Computed values

H loss from adsorbed CH3CH2I to give CH2CH2I* and H* on Ru(0001) after preadsorption of 1.9 C5H5 per nm², slab area 1.59 × 10⁻¹⁴ cm² per cell | r2SCAN+rVV10//rev-vdW-DF2 (remark: the same calculation in rev-vdW-DF2 missed its lab check on clean surfaces' barriers; any barrier to entering the layer is left out; the saddle is mainly another motion than the bond's breaking; a reactant or product has no intact minimum; further bonds break past the saddle) | apparent activation barrier, referenced to the gas-phase reactant: -1.29 eV